Calculated properties

compound & space group & case & theory & result \\
\hline
BaSnO$_2$Se & P4/mmm & - & MACE-MPA-0 (machine-learned potential) & C44 25.76 GPa; Poisson's ratio from the Hill-averaged bulk and shear moduli 0.260; longitudinal acoustic velocity (polycrystalline average) 4.707 km s⁻¹; polycrystalline transverse sound velocity 2.680 km s⁻¹; Debye characteristic temperature from elastic data 323.7 K \\
Pb6SeTe5 & P-3m1 & -2% uniaxial strain along [11-20] & LAK & electron effective mass 0.16 m_0 \\
ScGaGeSiO$_7$ & P1 & - & DFT-LDA & electron effective mass 0.46 m_0 \\
ordered Ge$_{0.625}$Si$_{0.375}$ & P3m1 & - & DFT-LDA & computed minimum direct band gap 0.475 eV \\